Task: estimate the DFT (r2SCAN) result for Sc3Ag4Si4 (Immm).
Answer: mean interband ε2 from 800 to 2500 nm 20

Q: What does DFT (r2SCAN) give for Y6Co2Sb (Immm)?
A: The mean Bader basin volume (Y) is 21.7 Å³, the mean Bader basin volume (Co) is 28.5 Å³ and the mean Bader basin volume (Sb) is 44.1 Å³.

Q: What does DFT (r2SCAN) give for trigonal Ga<sub>2</sub>Mg<sub>2</sub>SSe<sub>4</sub> (P-3m1)?
A: The r2SCAN gap without the coupling is 1.18 eV.

Task: estimate the DFT (r2SCAN) result for cubic As<sub>12</sub>Ru<sub>4</sub>Y (Im-3).
Answer: formation energy -0.48 eV per atom

Q: What does DFT (r2SCAN) give for orthorhombic CaNi<sub>10</sub>Y (Pmmm)?
A: The mean Bader charge (Ca) is 1.35 e, the mean Bader charge (Y) is 1.74 e and the mean Bader charge (Ni) is -0.31 e.

Task: estimate the r2SCAN shifted to the HSE06 gap result for GdYO2(OH)2 (Pm).
Answer: onset of direct absorption at 1 per μm 6.13 eV, calculated onset above band gap 0.50 eV, onset of direct absorption at 10 per μm 6.35 eV, direct absorption at 589 nm 0.00 per μm and efficiency of an ideal solar cell 0.5 μm thick by direct absorption 0.0 %

Q: What does DFT (r2SCAN) give for hexagonal Ge<sub>2</sub>In<sub>6</sub>Ir (P-62m)?
A: The plasma frequency is 4.79 eV, the rms Fermi velocity is 8.17 ×10⁵ m/s, the resistivity times mean free path is 18.4 ×10⁻¹⁶ Ω m², the lowest plasma frequency is 4.24 eV, the highest plasma frequency is 5.73 eV and the resistivity times mean free path along best axis is 13.4 ×10⁻¹⁶ Ω m².

Q: What does r2SCAN+U give for triclinic BaCo<sub>2</sub>CuF<sub>8</sub> (P-1)?
A: The hole mass (along [1−10]) is 7.3 m_e.

Q: What does DFT (r2SCAN) give for tetragonal AlCo<sub>4</sub>Ge<sub>3</sub>La<sub>2</sub> (P-4m2)?
A: The mean Bader basin volume (La) is 20.6 Å³, the mean Bader basin volume (Co) is 16.2 Å³, the mean Bader basin volume (Al) is 9.8 Å³ and the mean Bader basin volume (Ge) is 19.0 Å³.

Q: What does DFT (r2SCAN) give for orthorhombic CuPd<sub>4</sub>Te (Cmcm)?
A: The electrons per atom (filled shells, Te 5p) is 3.9 and the band centre from the Fermi level (filled shells, Te 5p) is -5.30 eV.

Q: What does DFT (r2SCAN) give for tetragonal CaLaSn (P4/nmm)?
A: The mean Bader charge (Ca) is 1.20 e, the mean Bader charge (La) is 1.17 e and the mean Bader charge (Sn) is -2.37 e.

Task: estimate the DFT (r2SCAN) result for monoclinic FeSn<sub>2</sub>Y<sub>2</sub> (C2/m).
Answer: states at Fermi level with spin-orbit coupling 0.54 per eV per atom